DFT results

B-containing Si(001) at +3% strain in equilibrium with a reservoir of As at Δμ = −0.055 eV
functional: r2SCAN
surface energy per unit area: 0.584 J/m^2
clearing potential Δμ_clear: -0.896 eV
mean surface stress: 2.00 N/m
separation from the nearest phase boundary: 0.78 eV
segregation energy E_seg: 0.0992 eV

Sb in Ge(001) at −3.9% strain under H at Δμ = −0.34 eV
functional: r2SCAN
surface energy per unit area: 0.758 J/m^2
clearing potential Δμ_clear: -0.618 eV
separation from the nearest phase boundary: 0.28 eV
segregation energy E_seg: -1.84 eV

Si in Ge(001) at −1% strain under Te at Δμ = −0.2 eV
functional: VASP (PBE)
surface energy per unit area: 0.499 J/m^2
separation from the nearest phase boundary: 0.33 eV
segregation energy E_seg: -0.0838 eV